Computed values

We ran r2SCAN+rVV10 on the reaction WF5* + H2 → WHF4* + HF on disordered RuO2 layer on Ru(0001), with 3.8 OH per nm² (a model of ruthenium's native oxide), carrying the product of WF6 → WF5* + F* (with further changes of bonds) (1.57 nm² periodic slab model) (remark: not checked against measurements; one patch of a glass that a learned potential made; the precursor's own reaction is doubtful) and found that its activation barrier (from the adsorbed state) is 1.58 eV, its transition-state energy (relative to the separated reactants) is 1.48 eV, its reaction energy (from the separated reactants to the adsorbed products) is 1.11 eV, its reaction energy (from the separated reactants to the separated products) is 1.52 eV and its desorption energy of the gaseous product is 0.41 eV. When the reaction Ru(C6H6)(chd·H)* + H2 → Ru(chd·H)(H2)* + C6H6 (with the co-reactant's H-H bond parted) on amorphous HfO<sub>2</sub> carrying chemisorbed O-Ru(C<sub>6</sub>H<sub>6</sub>)(chd·H)* (from Ru(C<sub>6</sub>H<sub>6</sub>)(chd) + O-H*, H added to chd), 6.7 OH per nm² (1.19 nm² periodic slab model) is calculated with rev-vdW-DF2//r2SCAN+rVV10 (remark: not checked against measurements; a lower path may exist; a structure isn't fully relaxed; one patch of a glass that a learned potential made; the saddle may be that of another motion), the activation barrier (from the adsorbed state) is 1.42 eV and the transition-state energy (relative to the separated reactants) is 1.29 eV.